| Compound | Functional | Remark | Reaction energy (each species adsorbed separately) [eV] |
|---|---|---|---|
| the reaction cyclo[CH2CH2CH2CH2CH2]* → cyclo[CH2CH2CH2CH2CH]* + H* on Ru(10-15) | RPBE//rev-vdW-DF2 | not checked against measurements | -0.39 |